Simulation summary

Crystal; System; Method; Remark; Core-level Hf 4f7/2 binding-energy shift (relative to the substrate's own line) [eV]
aminated monoclinic HfO2(001), with 3.8 bridging NH2 and 3.8 bridging OH per nm²; "surface Hf atom (bonded to 6 O, and to O of the adsorbate; 1.6 Å below the adsorbate-free surface's top heavy atom) beside intact adsorbed acetic acid, coverage 0.95 per nm²"; PBEsol ΔSCF on r2SCAN+rVV10 geometries; "its lab check passed, but had no case like this; the surface is metastable, as it has a lower form; at best metastable, as a reacted form is lower; a bond of the surface opens; less sure for a transition metal in a compound"; 0.16